Calculated properties

Calculations on apatite-type FO12P3Pb5 with r2SCAN yield a conduction-band density-of-states effective mass of 4.0 mₑ, a conduction-band effective DOS at 300 K of 2e+20 cm^-3, an energy separation to the next conduction band of 0.00 eV, a valence-band hole effective mass of 4.9 mₑ, a m_dh* of 7.7 mₑ and an effective density of states at the valence band edge at 300 K of 5.4e+20 cm^-3.